DFT results

Compound  Space group  observed  Theory  Theoretical band gap [eV]
GaTi4N3  P63/mmc  -  r2SCAN  0.0
Mg3Rh2Hg  P4/mmm  -  r2SCAN  0.0
TlC2O2  C2/m  -  DD-r2SCANH with spin-orbit coupling  3.5
Li5Tl2  R-3m  -  PBEsol  0.0
TaSbBrF7  P1  -  r2SCAN+rVV10  4.1
Ca3BiSb  R-3  -  r2SCAN  1.6
KZnP  P-6m2  -  HSE06  1.6
wurtzite CdSe  P63mc  band gap 1.8 eV (0 K)  HSE06  1.6
Sn2PoTe  P4/mmm  -  HSE06  0.0
alpha-PbF2  -  PbF2 (cubic, Fm-3m): band gap 5.0 eV  HSE06  5.7
Cs2PdCl6  I4/mmm  -  r2SCAN+rVV10  1.1
NaCu2Se2  P42/m  -  r2SCAN+rVV10  0.0
NaBiF4  I41/a  -  G0W0 with spin-orbit coupling  6.8
YbH2  P-62m  -  r2SCAN  0.2
RbBiO2  C2/c  -  DD-r2SCANH with spin-orbit coupling  4.0
Sr3Zr2O7  Cmc21  -  HSE06  5.4
Hg2GeF6  P-1  -  HSE06  3.8
Tl2PtBr4  P4/mmm  -  HSE06  2.0
AgLuSe2  P3m1  -  HSE06  2.5
Li3YBi2S6  P-3m1  -  r2SCAN+D4  1.9
ZnSb2O3Cl2  Pnma  -  optB86b-vdW  3.7
Cu3TiTe4  P-43m  -  r2SCAN+rVV10  0.0
Na5Sr4Nb7O24  R3  -  HSE06  4.3
BaHfV2O8  C2/m  -  HSE06  4.7